Computed values

[r²SCAN+U] monoclinic perovskite BiMnO3 (space group C2/c): compression modulus = 105 GPa
[DFT (r2SCAN)] HfZn3 (space group Cmcm), (001) face: vacuum work function = 4.39 eV
[DFT (r2SCAN)] LaAl4Si3 (space group P-1): E_form = -0.19 eV atom⁻¹
[derived from HSE06 under pressure (with r²SCAN's cells and pressures)] ScAl3C3 (space group Pbca): magnitude of the HSE06 bandgap deformation potential a_V = 0.85 eV